Within DFT-r2SCAN, an Ag dopant on a Ga site in IGZO [No. 10] (Ga and Zn ordered in rows, charge -2, atom: Zn with 5 O at 1.98 to 2.06 Å, 3.1 Å from the defect) is found to have a net Bader charge on Zn in the ground state of 1.34 e and a defect-induced change in the Bader charge on zinc of 0.01 e.